Calculated properties

compound; symmetry; theory; remark; ΔEf [eV atom⁻¹]
Fe₁₃Co₃; P4/mmm, #123; PET-OMat-S (machine-learned potential); -; 0.0
GeSi5C6; P3m1; PET-OMat-S (machine-learned potential); -; -0.1
CrMnO₄; Cmmm, #65; GGA-PBE; -; -1.8
GaH₂F; P4/mmm, #123; r²SCAN; -; -0.8
Ga₃V₃As₈; P6̄, #174; SevenNet-0 (machine-learned potential); -; 0.0
antiperovskite Fe₃GaC; -; PBE+D2; doubtful: it includes the strain energy of another functional's geometry; -0.1
CoRh; P3m1, #156; r2SCAN+rVV10; doubtful: it includes the strain energy of another functional's geometry; 0.1
Ta₃SbN₄O₄; Cm, #8; r²SCAN; -; -1.7